compound  space group  functional  remark  result
Cu2NBr  P-6m2  AM05  doubtful: it includes the strain energy of another functional's geometry  E_f 0.7 eV per atom
barium hafnium sulfide  R-3  MACE-MPA-0 (machine-learned potential)  -  lowest zone-centre optic mode frequency (negative when imaginary) 66.26 cm-1